DFT results

Crystal & Space group & Case & Functional & Result \\
\hline
MgHg2Zn3Te6 & P3m1 & -3.6% uniaxial strain along [0001], other dimensions held & DD-RSH-CAM & theoretical lowest direct bandgap 1.558 eV \\
BaSe₂O₆ & R3 & - & HSE06+D3(BJ) & average volume per atom 23 Å3/atom \\
Bi₂Sr₃Se₆ & R3̄m & under uniaxial strain of -0.5% in the [11̄00] direction & HSE06+D3(BJ) & theoretical energy gap 1.3 eV \\
LaTlF₄ & P4/mmm & - & AM05 & formation energy per atom -3.3 eV per atom \\